Simulation summary

Ti₂NiRh₅ [No. 55] was studied in DFT-r2SCAN, where its unscreened plasma energy of free electrons equals 4.70 eV, its least unscreened plasma energy over polarisations equals 4.33 eV, its lowest plasmon equals 9.89 eV, its sunlight absorbed by an opaque piece equals 34 %, its daylight through a 10 nm film equals 9 % and its width of hyperbolic range equals 0.00 eV.

Within DFT-r2SCAN, MgTiCoNi [No. 216] is found to have a unscreened plasma energy of free electrons of 3.90 eV, a lowest plasmon of 15.08 eV, a sunlight absorbed by an opaque piece of 45 %, a daylight through a 10 nm film of 20 % and a mean interband ε2 from 800 to 2500 nm of 22.

Ag₆Zn₆Bi [No. 71] was studied in DFT-r2SCAN, where its unscreened plasma energy of free electrons equals 4.50 eV, its least unscreened plasma energy over polarisations equals 3.93 eV, its lowest plasmon equals 9.99 eV, its plasmonic quality −ε1/ε2 at 633 nm equals 0.48, its sunlight absorbed by an opaque piece equals 30 % and its daylight through a 10 nm film equals 12 %.

Within DFT-r2SCAN, Ca₂RhIrGe₂ [No. 72] is found to have a unscreened plasma energy of free electrons of 2.93 eV, a least unscreened plasma energy over polarisations of 2.80 eV, a lowest plasmon of 14.29 eV, a sunlight absorbed by an opaque piece of 52 %, a daylight through a 10 nm film of 29 % and a width of hyperbolic range of 0.00 eV.

Sr₂ScAg₃Sn₄ [No. 115] was studied in DFT-r2SCAN, where its unscreened plasma energy of free electrons equals 3.91 eV, its least unscreened plasma energy over polarisations equals 0.95 eV, its lowest plasmon equals 11.80 eV, its plasmonic quality −ε1/ε2 at 633 nm equals 0.10, its sunlight absorbed by an opaque piece equals 45 % and its daylight through a 10 nm film equals 34 %.

Within DFT-r2SCAN, Rh2IrPt [R-3m] is found to have a unscreened plasma energy of free electrons of 8.17 eV, a least unscreened plasma energy over polarisations of 7.18 eV, a plasmonic quality −ε1/ε2 at 633 nm of 1.0, a sunlight absorbed by an opaque piece of 17 %, a daylight through a 10 nm film of 11 % and a width of hyperbolic range of 0.00 eV.

Y₆SbAs₃P₂ [No. 12] was studied in DFT-r2SCAN, where its unscreened plasma energy of free electrons equals 1.77 eV, its lowest plasmon equals 16.04 eV, its sunlight absorbed by an opaque piece equals 63 %, its daylight through a 10 nm film equals 40 %, its width of hyperbolic range equals 0.00 eV and its mean interband ε2 from 800 to 2500 nm equals 6.8.

Within DFT-r2SCAN, LaYPd4Ge2 [P-6m2] is found to have a unscreened plasma energy of free electrons of 5.16 eV, a least unscreened plasma energy over polarisations of 3.53 eV, a lowest plasmon of 13.01 eV, a plasmonic quality −ε1/ε2 at 633 nm of 0.06, a sunlight absorbed by an opaque piece of 43 % and a daylight through a 10 nm film of 51 %.

Within DFT-r2SCAN, Pd7AuSb2 [I4/mmm] is found to have a unscreened plasma energy of free electrons of 5.29 eV, a least unscreened plasma energy over polarisations of 4.94 eV, a plasmonic quality −ε1/ε2 at 633 nm of 0.40, a sunlight absorbed by an opaque piece of 35 %, a daylight through a 10 nm film of 29 % and a width of hyperbolic range of 0.00 eV.

Within DFT-r2SCAN, CaNiPN [No. 129] is found to have a unscreened plasma energy of free electrons of 3.63 eV, a least unscreened plasma energy over polarisations of 1.76 eV, a lowest plasmon of 1.74 eV, a width of clear window above plasmon of 0.00 eV, a sunlight absorbed by an opaque piece of 60 % and a daylight through a 10 nm film of 69 %.

Sn [Fm-3m] was studied in DFT-r2SCAN, where its unscreened plasma energy of free electrons equals 11.29 eV, its lowest plasmon equals 13.43 eV, its interband onset equals 0.47 eV, its plasmonic quality −ε1/ε2 at 633 nm equals 0.77, its sunlight absorbed by an opaque piece equals 13 % and its daylight through a 10 nm film equals 9 %.

Within DFT-r2SCAN, HfPdZnAl [F-43m] is found to have a unscreened plasma energy of free electrons of 5.40 eV, a lowest plasmon of 13.90 eV, an interband onset of 0.75 eV, a plasmonic quality −ε1/ε2 at 633 nm of 0.21, a sunlight absorbed by an opaque piece of 46 % and a daylight through a 10 nm film of 34 %.